CoAsS (Pca2_1, No. 29); DFT-HSE06; lattice constant a 5.545 Å; lattice constant b 5.552 Å; lattice constant c 5.540 Å; density 6.462 g/cm³; mean distance to the nearest neighbour 2.271 Å; shortest distance between two atoms 2.271 Å [measured: a = 5.61 Å (cobaltite, on the paper's own axes), density 6.33 g/cm³]
Ga2Al5N7 (Imm2), C substituting for N (site 2 of 4), 7.14% C; DFT-r2SCAN; lattice constant a 3.124 Å; lattice constant b 21.87 Å; lattice constant c 4.441 Å; mean distance from the doped site to its 4 nearest neighbours 1.971 Å; change in volume per atom 1.334 %
B2 CoGa (Pm-3m), Be substituting for Ga, 1 in 16; DFT-r2SCAN; lattice constant a 2.830 Å; mean distance from the doped site to its 8 nearest neighbours 2.418 Å; change in volume per atom -1.465 %
MnRb2Se2 (Ibam, No. 72), Fe incorporated on the Mn sublattice, substitution level 1/6; DFT-r2SCAN (remark: not the ground state); lattice constant a 7.305 Å; lattice constant b 13.80 Å; lattice constant c 6.610 Å; mean distance from the doped site to its 4 nearest neighbours 2.516 Å; change in volume per atom -0.698 %
Cd3Hg3S4Te2 (P3m1); DFT-r2SCAN; lattice constant a 4.326 Å; lattice constant c 21.26 Å
Ga4Zn3ScLa2 (C222, No. 21), Ag incorporated on the Zn sublattice (4-fold site), substitution level 1/9; DFT-r2SCAN; lattice constant a 6.123 Å; lattice constant b 6.138 Å; lattice constant c 11.06 Å; mean distance from the doped site to its 4 nearest neighbours 2.762 Å; change in volume per atom 0.452 %
Y6RhIn2 (P-62m); DFT-r2SCAN; lattice constant a 8.644 Å; lattice constant c 3.892 Å
In2CuAuTe4 (I-4, No. 82); DFT-r2SCAN; lattice constant a 6.330 Å; lattice constant c 12.69 Å